Simulation summary

crystal	symmetry	system	method	result
CsAuCaTe2	Cmme	-	HSE06 hybrid DFT	calculated band-gap energy 2.64 eV
Al2SnSe	I-42d	-	AFQMC	energy of cohesion 3.622 eV per atom
L12 TiCo3	Pm-3m	ε_biax = -0.75% in the (001) plane	PBEsol+DMFT	largest screened d-shell local moment in the paramagnetic phase 0.379 μB; largest unscreened (instantaneous) d-shell local moment 1.616 μB; effective mass enhancement 1.684
ScInN2	Pmma	-	GGA-PBEsol	mass density 5.630 g/cm^3; average nearest-neighbor distance 2.124 angstrom; length of lattice vector a 4.612 angstrom; unit-cell parameter b 3.722 angstrom; c-axis length 6.453 angstrom; mean In-site bond distance (CN = 4) 2.212 angstrom